| compound | space group | method | remark | lowest optical-branch frequency at the BZ center (negative for an imaginary mode) [cm^-1] |
|---|---|---|---|---|
| Ni5Si2 | Cccm, #66 | PET-OMat-S (machine-learned potential) | - | 71.26 |
| ordered Hf0.5Zr0.5Sb0.5As0.5 | P-3m1, #164 | PET-MAD-S 1.6 (machine-learned potential) | - | 81.33 |
| CoCuSn2 | P-3m1 | PET-OMat-S (machine-learned potential) | - | 127.7 |
| BaZn2Al5 | Immm | PET-MAD-S 1.6 (machine-learned potential) | - | 79.74 |
| CrFe5Ni6 | C2/m, #12 | DFT-PBEsol | doubtful | 124.9 |
| ordered Hg0.5Zn0.5S | Pmn21, #31 | Stillinger-Weber (force field) | - | 58.74 |
| ZnVO3 | P-1, #2 | PET-OMat-S (machine-learned potential) | - | 49.55 |
| Fe2CoPtNi2 | P4mm, #99 | MACE-MPA-0 (machine-learned potential) | - | 76.01 |
| Ru4Co | R-3m, #166 | DFT-PBEsol | - | 96.13 |
| YRhNiB2C | I-4m2, #119 | DFT-PBEsol | - | 120.4 |
| ordered Hg0.2Zn0.8S0.6Te0.4 | R3m, #160 | PBEsol+D3(BJ) | - | 23.85 |
| Na2ZnSiSe4 | I-4, #82 | DFT-PBEsol | - | 46.63 |
| SrIrCuO5 | C2/c, #15 | MACE-MPA-0 (machine-learned potential) | - | 49.65 |
| MgSn5Te6 | C2/m, #12 | DFT-PBEsol | - | 48.09 |
| Ti5S4 | I4/m, #87 | PET-OMat-S (machine-learned potential) | - | 130.7 |
| Ag5Cu | Amm2, #38 | DFT-PBEsol | - | 60.63 |